Calculated properties

HgPSeS2 in C2/m, on the lattice of ZnPSeS2 by HSE06+D3 → lowest optical phonon at the zone centre (negative if imaginary) -28.55 cm⁻¹
GaAl$_4$N$_5$ in Imm2, no. 44 by DFT-PBEsol (remark: doubtful) → mean electron mass 0.37 m_e
InAl3AsSb3 in Cm, at 3 GPa by hybrid DFT (HSE06) → lattice constant a 14.14 Å, lattice constant b 4.269 Å, lattice constant c 7.406 Å, density 4.796 g/cm³, mean distance to the nearest neighbour 2.557 Å, shortest distance from As to its first shell of neighbours 2.443 Å
NiRu in P4/mmm by DFT-PBEsol (remark: without LO-TO splitting) → top optical phonon 242 cm-1
AuZnIn$_2$ in P6$_3$/mmc, no. 194 by PET-OMAD-S (machine-learned potential) → energy of formation -0.04 eV/atom
Ba$_2$AuSb in P4/mmm, no. 123 by DFT (r2SCAN) → density of states within about 0.2 eV of the Fermi level 0.305 states/eV per atom, mean Fermi velocity 5.228 10⁵ m/s, energy relative to the Fm-3m structure 98.54 meV/atom
CdZnIn$_4$O$_8$ in R3m, no. 160 by DFT (LDA) (remark: doubtful) → hole mass (harmonic mean over directions) 1.406 m_e
CsSbTe$_2$ in R3m, no. 160 by evGW@r²SCAN → computed smallest direct gap 1.909 eV
MgGeS2 in P63mc by SCAN+rVV10 → volume 22.4 Å³/atom
Nb$_2$Mn$_3$Ge in R-3m, no. 166 by DFT (LDA) → density of states within about 0.2 eV of the Fermi level 1.137 states/eV per atom, spin polarisation near the Fermi level 52.81 %, largest spin moment on one atom 1.010 μB
molybdenum monoarsenide in P4/nmm, no. 129 by hybrid DFT (HSE06) → volume 15.2 Å³/atom
AgAsSe in Pnma, no. 62, in the unit cell of AgSbSe by DFT-PBEsol → computed band gap 0.00 eV